Computed values

DFT-PBEsol run on Zn at the Σ13 (431)[-111] symmetric tilt grain boundary in fcc Cu, 1.02 solute atoms per nm² (remark: the same calculation in r2SCAN missed its lab check) finished: segregation energy from its most stable site in bulk Cu (negative if bound) (most stable site) = -0.20 eV
hybrid DFT (HSE06) run on 4H-SiC, pair made of a nitrogen interstitial defect and a titanium substitutional on silicon, 4H polytype, charge 0, spin 1/2, on the quasi-cubic site of Si, about Cs symmetry, nucleus: Si with 1 N at 1.67 Å and 3 C at 1.85 to 1.86 Å, 1.67 Å from the atom with the most spin (remark: the isotropic part lacks core polarization) finished: isotropic ²⁹Si hyperfine coupling a = 21.5 MHz, axial ²⁹Si hyperfine coupling b (A∥ = a + 2b) = 0.25 MHz
DD-r2SCAN run on monoclinic Ga2O3, pair made of a missing oxygen atom and a zirconium substitutional on gallium, 6 O around the Ga site (mean 2.00 Å) and 3 Ga around the O site (mean 1.87 Å), M = 0 μ_B for charge +1, 1 μ_B for charge 0 (remark: the pair isn't bound at some charges; the host also self-traps holes; such values missed their lab check) finished: vertical emission energy if radiative (hole capture at charge 0) = 3.50 eV
PBEsol on HSE06 geometries run on Si4O5N2 on (001)-oriented Si, Si dangling bond (backed by two N and one O) with added O (charge -1; 2.7 Å into the amorphous Si4O5N2 from the interface; nearest its centre are O at 0.8 Å, Si at 0.8 Å and N at 2.1 Å) in a stack (remark: atoms' shifts narrowly missed their lab check; one small model of the interface) finished: initial-state Si 2p binding-energy shift caused by the defect (one atom 2.6 Å from the defect's centre) = -0.72 eV, initial-state O 1s binding-energy shift caused by the defect (one atom 2.8 Å from the defect's centre) = -1.17 eV, initial-state Si 2p binding-energy shift caused by the defect (one atom 2.9 Å from the defect's centre) = -0.74 eV, initial-state O 1s binding-energy shift caused by the defect (one atom 3.0 Å from the defect's centre) = -0.60 eV, initial-state O 1s binding-energy shift caused by the defect (one atom 3.1 Å from the defect's centre) = -1.31 eV, initial-state Si 2p binding-energy shift caused by the defect (one atom 3.5 Å from the defect's centre) = -0.45 eV